Calculated properties

Crystal & System & Functional & Remark & Result \\
\hline
AbC BaC-stacked PtSSe on PtSe2, with PtSSe ordered Se-Pt-S from the bottom & stacking listed bottom to top, anions in uppercase, layers strained to a common in-plane lattice constant & HSE06-D3(BJ) on r2SCAN+rVV10 geometries & not checked against measurements; sensitive to the layer spacing, which this method didn't relax & total energy relative to the AbC AcB stacking -2.83 meV per unit cell \\
AbC BaC-stacked HfSSe on SnS2, with HfSSe ordered S-Hf-Se from the bottom & stacking listed bottom to top, anions in uppercase, layers strained to a common in-plane lattice constant & optB86b-vdW & not checked against measurements; sensitive to the choice of valence shells & total energy relative to the AbC AcB stacking -12.42 meV per unit cell; vdW gap d_vdW (atomic plane to atomic plane) 2.967 Å \\
antiparallel bilayer of CdI2-type ZnBr2 on PtSe2 in AbC CbA stacking & stacking listed bottom to top, anions in uppercase, layers strained to a common in-plane lattice constant & rev-vdW-DF2 & not checked against measurements; sensitive to the choice of valence shells & total energy relative to the AbC AcB stacking 59.43 meV per unit cell; vdW gap d_vdW (atomic plane to atomic plane) 3.783 Å \\
antiparallel bilayer of CdI2-type ZnBr2 on HfSe2 in AbC CbA stacking & stacking listed bottom to top, anions in uppercase, layers strained to a common in-plane lattice constant & r2SCAN+rVV10 & not checked against measurements & total energy relative to the AbC AcB stacking 64.11 meV per unit cell; vdW gap d_vdW (atomic plane to atomic plane) 3.808 Å; potential step (top vacuum minus bottom vacuum) 83.5 mV \\
PtSSe (S-Pt-Se from the bottom) on SnS2 bilayer with the SnS2 layer on AbC and the PtSSe layer on CbA sites & stacking listed bottom to top, anions in uppercase, layers strained to a common in-plane lattice constant & HSE06-D3(BJ) on r2SCAN+rVV10 geometries & not checked against measurements; sensitive to the layer spacing, which this method didn't relax & total energy relative to the AbC AcB stacking 127.35 meV per unit cell \\
AbC BaC-stacked SnSSe on SnSe2, with SnSSe ordered S-Sn-Se from the bottom & stacking listed bottom to top, anions in uppercase, layers strained to a common in-plane lattice constant & optB86b-vdW & not checked against measurements; sensitive to the choice of valence shells & total energy relative to the AbC AcB stacking -5.67 meV per unit cell; vdW gap d_vdW (atomic plane to atomic plane) 2.864 Å \\
antiparallel bilayer in AbC BaC stacking made of CdI2-type ZnBr2 lying on SnS2 & stacking listed bottom to top, anions in uppercase, layers strained to a common in-plane lattice constant & HSE06-D3(BJ) on r2SCAN+rVV10 geometries & not checked against measurements; sensitive to the layer spacing, which this method didn't relax & total energy relative to the AbC AcB stacking 1.32 meV per unit cell \\
AbC CbA-derived HfSSe/HfS2 bilayer with the upper HfSSe layer translated by 5/6 of the long diagonal, S-Hf-Se from the bottom & commensurate cell strained to a common lattice, A/B/C lettering from the lowest plane up, upper case for anions, AbC AcB at a shift of 1/3 & r2SCAN+rVV10 & not checked against measurements & total energy relative to the AbC AcB stacking 36.95 meV per unit cell; vdW gap d_vdW (atomic plane to atomic plane) 3.370 Å; potential step (top vacuum minus bottom vacuum) -41.9 mV \\
an antiparallel bilayer of MgCl2 on ZrS2 midway between AbC AcB and AbC BaC stacking & sites lettered from the bottom, anions in capitals, strained to a common lattice & DFT (LDA) & not checked against measurements & total energy relative to the AbC AcB stacking 16.12 meV per unit cell; vdW gap d_vdW (atomic plane to atomic plane) 3.051 Å; potential step (top vacuum minus bottom vacuum) 117.1 mV \\
bilayer of ZrSSe (S-Zr-Se from the bottom) in AbC BaC stacking & site letters run upward through the stack, cations lowercase and anions uppercase & HSE06-D3(BJ) on r2SCAN+rVV10 geometries & not checked against measurements; sensitive to the layer spacing, which this method didn't relax & total energy relative to the AbC AcB stacking -1.59 meV per unit cell \\
antiparallel bilayer of CdI2-type ZnBr2 on SnSe2 with its upper layer shifted 5/12 of the cell's long diagonal from AbC CbA stacking & commensurate cell strained to a common lattice, A/B/C lettering from the lowest plane up, upper case for anions, AbC AcB at a shift of 1/3 & r2SCAN+rVV10 & not checked against measurements & total energy relative to the AbC AcB stacking 7.53 meV per unit cell; vdW gap d_vdW (atomic plane to atomic plane) 3.325 Å; potential step (top vacuum minus bottom vacuum) 92.8 mV \\
an antiparallel bilayer of GeI2 midway between AbC AcB and AbC BaC stacking & sites lettered from the bottom, anions in capitals & r2SCAN+rVV10 & not checked against measurements & total energy relative to the AbC AcB stacking 15.42 meV per unit cell; vdW gap d_vdW (atomic plane to atomic plane) 3.577 Å \\